Computed values

- gaseous TiCl4(OMe2)⁺, doublet, cation of: tetrachloro(dimethyl ether)titanium: ωB97X-D3(BJ) highest Hirshfeld spin population on one Cl atom 0.54, Hirshfeld spin population on the dimethyl ether ligand 0.00